* Si(100)-(2×1), with one H on each dimer atom, etch step (*Si)2(*SiH)CH + HCl(g) → (*Si)(*SiH)CH2 + *SiCl (HCl breaking the C-Si back bond; C in place of the reacting Si atom), 1.18 nm² cell: r2SCAN+rVV10 (remark: this method missed its lab check on barriers) reaction barrier measured from the adsorbed initial state 1.30 eV, TS energy relative to isolated reactants 1.06 eV, backward barrier 1.40 eV, overall energy barrier (largest rise from any state to a later one) 1.30 eV
* cubic carbon in Fd3̄m, tensile loading in the [110] direction, uniaxial stress state: DFT (r2SCAN) (remark: past the first instability in r2SCAN) shortest C–C bond length at peak stress among bonds present in the unstrained crystal 1.5 angstrom, largest separation of initially neighboring carbon atoms at the highest stress reached 1.82 angstrom